First-principles data

Within r2SCAN, NbV4N2 (C2/m) is found to have a real permittivity ε′ at 633 nm of 0.09 and an ε2 at 633 nm of 29.

Within r2SCAN, Gd2CoSi2 (C2/m) is found to have a net magnetic moment μ of 2.79 μ_B/atom.

K₃SnGe₂Br₉ (P3̄m1) was studied in r²SCAN+rVV10, where its calculated direct band gap with SOC equals 0.23 eV.

Within r2SCAN, the Mo-Rh-Ir compound MoRhIr₄ (Cmmm) is found to have an absorption cross section per particle volume (C_abs/V) for a small sphere immersed in water, 400 to 700 nm of 6.7 μm²/μm³ and an absorption cross section per particle volume (C_abs/V) for a small sphere immersed in water, 700 to 1350 nm of 2.1 μm²/μm³.

Sr5In4Bi5 (P4nc) was studied in r²SCAN+rVV10, where its In 5s PDOS per atom integrated over occupied states equals 1.2, its occupied In 5s band center relative to the Fermi level equals -5.44 eV, its In 5p PDOS per atom integrated over occupied states equals 2.2, its Bi 6s PDOS per atom integrated over occupied states equals 1.8, its occupied Bi 6s band center relative to the Fermi level equals -10.48 eV and its Bi 6p PDOS per atom integrated over occupied states equals 4.2.

Within r2SCAN, the Ti-Ni-Pt compound TiNiPt₃ (C2/m) is found to have a ρλ figure of merit along the worst transport axis of 20.6 ×10⁻¹⁶ Ω m² and a current spin polarization of 29 %.

C₃₀H₂₂N₂O₂S₄ (P1̄) was studied in r²SCAN+rVV10, where its average C Bader charge equals 0.09 e, its average H Bader charge equals 0.05 e, its average O Bader charge equals -1.20 e, its average N Bader charge equals -1.29 e and its average S Bader charge equals 0.26 e.

the Y-Rh compound YRh₃ (R3̄m) was studied in r2SCAN, where its nearest-neighbour spacing d(Rh–Rh) equals 2.61 Å and its shortest Y–Rh bond length equals 3.00 Å.

Within HSE06, the cesium rubidium mercury fluoride CsRb₂HgF₆ (P2₁/c) is found to have a calculated bandgap of 1.59 eV.

(H₃O)C₂O₂Cl₃·5H₂O (P1̄) was studied in r²SCAN+rVV10, where its E_form equals -0.95 eV/atom.

LaCuTa₂O₇Br (P4/mmm) was studied in r2SCAN, where its CBM effective mass equals 1.60 mₑ.

the indium titanium sulfide InTi₃S₆ (R3̄) was studied in r2SCAN (remark: metallic, and in good metals electrons carry most of the heat), where its Pugh's ratio B/G equals 1.53, its vl equals 4.21 km s⁻¹, its sound velocity vT (shear mode) equals 2.49 km s⁻¹, its vm equals 2.76 km s⁻¹, its Debye temperature θD equals 288 K and its κL,min equals 0.63 W/m-K.

Sc₆GeTe₃Se₂ (C2/m) was studied in r2SCAN, where its absorption cross section per particle volume (C_abs/V) for a small sphere immersed in water, 400 to 700 nm equals 15 μm²/μm³ and its absorption cross section per particle volume (C_abs/V) for a small sphere immersed in water, 700 to 1350 nm equals 13 μm²/μm³.

the lithium barium phosphide Li₂BaP₄ (Fddd) was studied in r2SCAN, where its E_form equals -0.79 eV/atom.

the Pt-Bi compound Pt₂Bi (C2/m) was studied in r2SCAN, where its 44 component of the elastic stiffness tensor in Voigt notation equals 21.5 GPa, its 55 component of the elastic stiffness tensor in Voigt notation equals 33.6 GPa, its 66 component of the elastic stiffness tensor in Voigt notation equals 17.6 GPa, its 15 component of the elastic stiffness tensor in Voigt notation equals -20.0 GPa, its 25 component of the elastic stiffness tensor in Voigt notation equals 12.3 GPa and its 35 component of the elastic stiffness tensor in Voigt notation equals -0.9 GPa.

Within r2SCAN, the Y-Mg-Pd-Al compound Y₁₆Mg₃Pd₄Al (R3m) is found to have a ⟨V_Bader⟩(Y) of 23.3 Å^3, a ⟨V_Bader⟩(Mg) of 29.7 Å^3, a ⟨V_Bader⟩(Pd) of 36.8 Å^3 and a ⟨V_Bader⟩(Al) of 45.0 Å^3.

Cr₂GeO₄F₂ (Pnma) was studied in r²SCAN+U, where its electron effective mass along [001] equals 2.8 mₑ, its electron effective mass me* along the b direction equals 3.1 mₑ and its electron effective mass along [100] equals 5.3 mₑ.

La2YSb3 (P-3m1) was studied in r²SCAN+rVV10, where its reflectance at 450 nm equals 38 %, its reflectance at 550 nm equals 38 %, its reflectance at 633 nm equals 37 % and its reflectance at 650 nm equals 37 %.

Within r2SCAN, the rubidium manganese iron hydride Rb₂MnFeH₆ (P3̄m1) is found to have an average Rb Bader charge of 0.80 e, an average Mn Bader charge of 1.03 e, an average Fe Bader charge of 0.46 e and an average H Bader charge of -0.52 e.

Ba₃B₂N₄ (P2₁2₁2₁) was studied in r2SCAN, where its effective hole mass parallel to b equals 4.6 mₑ, its hole effective mass along the a axis equals 5.2 mₑ and its effective mass of holes in the c direction equals 20 mₑ.

Within r2SCAN, the La-Ni-Rh compound LaNi₂Rh (R3̄m) is found to have an E_form of -0.35 eV/atom.

Within r2SCAN, the Rh-Pd-Pt compound Rh₃PdPt₄ (I4/mmm) is found to have a net magnetic moment μ of 0.51 μ_B/atom.

the aluminum technetium oxide AlTc₃O₁₂ (R3c) was studied in HSE06, where its calculated bandgap equals 4.68 eV.

Within r2SCAN, the Th-In compound Th₂In (I4/mcm) is found to have an In 5p PDOS per atom integrated over occupied states of 2.0 and an occupied In 5p band center relative to the Fermi level of -1.86 eV.